DFT results

Task: estimate the r2SCAN result for Pd8Pt11Zn5 in #123.
Answer: width of the spectral range with hyperbolic behavior 0.00 eV, chroma √(a*² + b*²) 5, lightness index L* 85, a* 2, yellowness (b*) 4 and minimum ħω_p over polarizations 2.14 eV

Task: estimate the r2SCAN+rVV10 result for Ti2CSb2 in #166.
Answer: crystallographic density Dx 6.23 g/cm^3, E_hull (compound itself excluded from the hull) 46 meV atom⁻¹, atomization energy per atom 5.26 eV/atom and DOS at the Fermi level 0.37 per eV per atom

Q: What does HSE06 give for CsK3AuBi in Cmcm?
A: The calculated electronic band gap is 0.9 eV.

Q: What does HSE06 give for Na2TiO3 in #12 (remark: without LO-TO splitting)?
A: The highest optical phonon frequency at Γ is 798 cm-1.